Calculated properties

## monoclinic hafnium dioxide [P21/c], H(i)–La(Hf) complex, net spin 1 μB at charge -1 and 0 μB at charge -2, in a metastable form at charge -1
HISS results
remark: one charge is never the lowest (negative U); the host also self-traps holes; such values missed their lab check
emission FWHM at 0 K for hole capture in charge state -2: 0.52 eV